Computed values

formula	space group	theory	cell volume per atom [A^3/atom]
Cr10W	C2/m	PET-MAD-S 1.6 (machine-learned potential)	12.0
PbY2	P4/nmm	HSE06	29.8